| formula | case | theory | remark | formation energy at the metal gate Fermi level, chemical potential from N2 molecules [eV] |
|---|---|---|---|---|
| N vacancy in a stack of amorphous HfO2 sandwiched between TiN(001) electrodes | electrode plane in contact with the oxide, interface 1, first shell of 5 Ti, defect coverage 8.6×10¹³ cm⁻² | LAK | one site in one model; not checked against measurements | 2.84 |